DFT results

compound & symmetry & system & functional & remark & result \\
\hline
an extra Y atom in amorphous Si2N2O & - & charge +3, Fermi level at mid-gap, mean over cells' lowest sites & HSE06 on r2SCAN geometries & not checked against measurements; a learned potential made the glass; the guest binds to a flaw of the glass in some cells & solution energy (against a free Y atom) -4.18 eV \\
amorphous gallium zinc oxide with an atomic Ga:Zn ratio of 2:1 & - & O atom (of those within 4 Å) whose 1s level changes most at an O vacancy (charge +2) & HSE06 ΔSCF on r2SCAN geometries & not checked against measurements; a learned potential made the glass; some sites include a lasting rearrangement of the glass & scatter (1σ) of the core-level O 1s binding-energy shift (over 34 sites) 0.52 eV \\
MnP-type RhSi(011), Si-terminated, with one top-plane Si replaced by Nb & - & crystal axes b, a, c in order of increasing length & r2SCAN+rVV10 on rescaled rev-vdW-DF2 geometries & the same calculation in rev-vdW-DF2 missed its lab check on pure metals & substitution energy (Nb taken from solid Nb, Si returned to solid Si) 1.99 eV \\
reaction Ru(chd)(CO)3* → Ru(chd)(CO)2* + CO* on Ru/Si-terminated CsCl-type RuSi(110) & - & chd: 1,3-cyclohexadiene & optB88-vdW//rev-vdW-DF2 & the same calculation in rev-vdW-DF2 missed its lab check & activation barrier from the adsorbed reactant 0.35 eV; energy of the transition state relative to the gas-phase reactant -1.49 eV \\
rutile SnO2 & P42/mnm & Ag on Sn's site, charge -1, spin 1, about D2h symmetry, nucleus: Sn with 6 O at 2.06 to 2.07 Å, 5.86 Å from the atom with the most spin, mean of 12 alike & HSE06 & the isotropic part lacks core polarization & isotropic ¹¹⁹Sn hyperfine coupling a 3.78 MHz; axial ¹¹⁹Sn hyperfine coupling b (A∥ = a + 2b) -0.16 MHz \\
Co & Fm-3m & free-standing 0.83 nm diameter [111] nanowire, 31 atoms per repeat, 300 K, current along the wire, by projection on atomic spheres & PBEsol & a lower magnetic state may have been missed & share of the ballistic conductance (on the undercoordinated atoms) 79.0 % \\
Si vacancy with added H near the interface of nitrided SiO2 on 4H-SiC(11-20) & - & site 2.2 Å into 4H-SiC from slab interface 1 & TASK & one site in one model; shallow levels aren't counted; the passivant doesn't stay bonded at the defect; the defect moves or rebonds away from this site; includes a wider rearrangement of the stack; its rebonding leaves an atom further out short of a bond; its depth differs with its charge; a broken-symmetry spin state & stable charge with the Fermi level at the VBM of 4H-SiC 3 e; stable charge with the Fermi level at the CBM of 4H-SiC -3 e \\
alpha-quartz silicon(IV) oxide & - & (Cuᵢ + Ga_Si) complex, charge -1, spin 1/2, about C1 symmetry, nucleus: Si with 4 O at 1.64 to 1.72 Å and 1 Cu at 2.34 Å, 2.34 Å from the atom with the most spin & HSE06 & this charge is never the stable one; the isotropic part lacks core polarization & principal ²⁹Si hyperfine value (smallest in size) -278 MHz; principal ²⁹Si hyperfine value (middle in size) -281 MHz; principal ²⁹Si hyperfine value (largest in size) -342 MHz \\
conversion of one Mo(C₆H₆)₂(g) with 12 O₂(g) to Mo(s), releasing 12 CO₂(g) and 6 H₂(g) & - & - & optB88-vdW//rev-vdW-DF2 & this method missed its lab check, putting depositions too far uphill & electronic reaction energy -48.91 eV; reaction free energy with each gas at 1 bar (200 °C) -52.28 eV; reaction free energy with each gas at 1 bar (300 °C) -52.84 eV; reaction free energy with each gas at 1 bar (400 °C) -53.43 eV \\
gaseous Ru(PF3)5 & - & 10 Pa in 100 Pa of N2 & unimolecular rate theory on r2SCAN-D4//PBE0-D3(BJ) & the same calculation in ωB97M-V missed its lab check on main-group rates & log10 of an upper bound on the total one-step unimolecular decomposition rate in s⁻¹ (200 °C) -0.4 \\
reactant complex of the gas-phase silylation Ni(tmeda)Cl2 + SiHCl3 → Ni(SiCl3)(tmeda)Cl + HCl & - & triplet; tmeda: tetramethylethylenediamine & ωB97X-D3(BJ) & - & Ni-Cl distance (bond that the reaction breaks) 2.24 Å; Ni-Cl Mayer bond order (bond that the reaction breaks) 0.75; H-Si distance (bond that the reaction breaks) 1.46 Å; H-Si Mayer bond order (bond that the reaction breaks) 0.95; Ni-Si distance (bond that the reaction forms) 4.25 Å; Ni-Si Mayer bond order (bond that the reaction forms) 0.00 \\
cerium-doped HfO₂ in the polar Pca2_1 phase, Ce on 12.5% of cation sites & - & (111) film biaxially strained by 0%, one Hf₂₈Ce₄O₆₄ SQS, P reversal in 32 f.u., lowest path found, path unconstrained & r2SCAN & not checked against measurements & switching barrier 55.6 meV per formula unit \\